First-principles data

[r²SCAN+D3(BJ)] Sc3Ga2N5 (Immm), (010) surface, 4.4 Å film: surface energy = 1.30 J/m²
[PBEsol] CsCuS (Cmcm), (100) surface, 7.9 Å film: surface energy = 0.32 J/m²
[PET-OMat-S+D3(BJ) (machine-learned potential)] CaCu2GeS4 (#121), (100) facet, slab thickness = 14.5 Å: surface energy = 0.82 J/m²
[r2SCAN] FeCo5 (#65), (010) facet, slab thickness = 21.0 Å: surface energy = 2.54 J/m²
[PET-MAD-S 1.6 (machine-learned potential)] La2AlSi (#11), (100) facet, slab thickness = 17.5 Å: surface energy = 1.12 J/m²
[PET-OMat-S (machine-learned potential)] HfTa4C5 (I4/m), (110) surface, 10.0 Å film: surface energy = 2.20 J/m²
[PBEsol] Ag2Al (#15), (100) facet, slab thickness = 14.2 Å: surface energy = 1.22 J/m²
[mBEEF] HfCoAs (#62), (100) facet, slab thickness = 9.6 Å (remark: doubtful: it includes the strain energy of another functional's geometry): surface energy = 2.13 J/m²
[r2SCAN] CuAl2Se3I (#8), (010) facet, slab thickness = 9.7 Å: surface energy = 0.50 J/m²
[PBEsol] AmCl3 (americium(III) chloride) (#176), (10-10) facet, slab thickness = 12.7 Å: surface energy = 0.14 J/m²
[HSE12s] InP (indium phosphide) (#136), (100) facet, slab thickness = 7.2 Å (remark: doubtful: it includes the strain energy of another functional's geometry): surface energy = 0.46 J/m²; vs experiment: InP (F-43m): surface energy 0.86 J/m² (single crystal, (110) face, indentation bend fracture)
[r2SCAN] V4MoPt5 (#123), (101) facet, slab thickness = 10.6 Å (remark: doubtful: the cell isn't fully relaxed): surface energy = 2.56 J/m²
[PBEsol] PtSeTe (#12), (010) facet, slab thickness = 6.0 Å: surface energy = 0.86 J/m²
[r2SCAN] Sc2W2C3 (#12), (001) facet, slab thickness = 10.3 Å: surface energy = 2.29 J/m²
[HSE06] MgCd2Se3 (#164), (11-20) facet, slab thickness = 7.9 Å: surface energy = 0.50 J/m²
[PBEsol] Ba6Mg2In (#69), (110) facet, slab thickness = 11.2 Å: surface energy = 0.45 J/m²
[vdW-DF2] epsilon-Cu3Sn (#59), (001) facet, slab thickness = 14.3 Å (remark: doubtful: it includes the strain energy of another functional's geometry): surface energy = 0.18 J/m²
[MS-B86bl] CaPdAs2 (#63), (001) facet, slab thickness = 9.3 Å (remark: doubtful: it includes the strain energy of another functional's geometry): surface energy = 0.63 J/m²
[HSE06] RbLiWO4 (I-4), (100) surface, 8.6 Å film: surface energy = 0.28 J/m²
[MACE-MPA-0 (machine-learned potential)] CoIn2 (I4/mcm), (101) surface, 4.2 Å film (remark: doubtful: the cells may differ in a second way, such as a distortion that only some of them made, so their differences needn't come from the stated change): surface energy = 0.83 J/m²
[r2SCAN] W6Ag (#148), (10-10) facet, slab thickness = 3.4 Å: surface energy = 2.70 J/m²
[r²SCAN+rVV10] NbNi2Al (#123), (110) facet, slab thickness = 17.6 Å: surface energy = 2.40 J/m²
[HSEsol] ZrTiPdIn (P4mm), (110) surface, 6.4 Å film (remark: doubtful: it includes the strain energy of another functional's geometry): surface energy = 1.52 J/m²
[r²SCAN+rVV10+SOC] In5NP2As2 (#8), (010) facet, slab thickness = 4.1 Å (remark: doubtful: it includes the strain energy of another functional's geometry): surface energy = 0.63 J/m²
[vdW-DF3-opt2] PtAuAg2 (#12), (010) facet, slab thickness = 8.5 Å (remark: doubtful: it includes the strain energy of another functional's geometry): surface energy = 1.46 J/m²
[r2SCAN] AuCuIn (#139), (001) facet, slab thickness = 6.8 Å: surface energy = 0.78 J/m²
[HSE06] SrMg2Au4Al (#166), (10-10) facet, slab thickness = 5.2 Å (remark: doubtful: it includes the strain energy of another functional's geometry): surface energy = 0.83 J/m²
[HSE06] Al2BPAs2 (#156), (11-20) facet, slab thickness = 5.6 Å (remark: doubtful: it includes the strain energy of another functional's geometry): surface energy = 0.44 J/m²
[optB88-vdW] YRh2Zn4 (#136), (100) facet, slab thickness = 11.0 Å (remark: doubtful: it includes the strain energy of another functional's geometry): surface energy = 1.55 J/m²
[HSE06] HgTl (#221), (110) facet, slab thickness = 10.6 Å (remark: doubtful: it includes the strain energy of another functional's geometry): surface energy = 0.22 J/m²
[MACE-MPA-0 (machine-learned potential)] WRu2Zn (#123), (110) facet, slab thickness = 8.6 Å: surface energy = 2.23 J/m²
[GAM] Ti3MoRh2 (#164), (10-10) facet, slab thickness = 7.5 Å (remark: doubtful: it includes the strain energy of another functional's geometry): surface energy = 2.93 J/m²